With HISS, we obtain for the (010) surface of TlHClBr in Cm, no. 8 (12.5 Å film) (remark: doubtful: it includes the strain energy of another functional's geometry) a surface energy of 0.05 J m-2.
With r2SCAN, we obtain for the (001) surface of B20 MnSi in P213, no. 198 (8.9 Å film) (remark: doubtful: it includes the strain energy of another functional's geometry) a surface energy of 1.83 J m-2.
With SevenNet-l3i5 (machine-learned potential), we obtain for the (010) surface of BeCdSe2 in Pmc21 (13.9 Å film) a surface energy of 0.33 J m-2.
With HSEsol, we obtain for the (100) surface of Ag2GeSTe2 in Cmc21, no. 36 (19.5 Å film) (remark: doubtful: it includes the strain energy of another functional's geometry) a surface energy of 0.12 J m-2.
Calculations on the (10-10) surface of Zn3Rh2IrZr3 in P-62m, no. 189 (18.8 Å film) with r2SCAN yield a surface energy of 1.92 J m-2.
With PBEsol, we obtain for the (100) surface of antiperovskite Sr3GeO in Pnma, no. 62 (3.5 Å film) a surface energy of 0.71 J m-2.
With LDA, we obtain for the (0001) surface of CoMn3 in P63/mmc, no. 194 (7.8 Å film) (remark: doubtful: it includes the strain energy of another functional's geometry) a surface energy of 3.36 J m-2.
With LDA, we obtain for the (010) surface of Hg3STe2 in Imm2, no. 44 (20.1 Å film) (remark: doubtful: it includes the strain energy of another functional's geometry) a surface energy of 0.26 J m-2.
With r²SCAN+SOC, we obtain for the (11-20) surface of AlBiS2 in R-3m (10.5 Å film) (remark: doubtful: it includes the strain energy of another functional's geometry) a surface energy of 0.40 J m-2.
Calculations on the (110) surface of CaLaIrCu in Amm2 (8.6 Å film) with PET-OMat-S (machine-learned potential) yield a surface energy of 0.75 J m-2.
With SevenNet-l3i5 (machine-learned potential), we obtain for the (11-20) surface of NbPtGe in P-6m2 (8.6 Å film) a surface energy of 1.13 J m-2.
With optPBE-vdW, we obtain for the (101) surface of Zn2Hf3 in P4/mmm, no. 123 (6.3 Å film) (remark: doubtful: it includes the strain energy of another functional's geometry) a surface energy of 1.87 J m-2.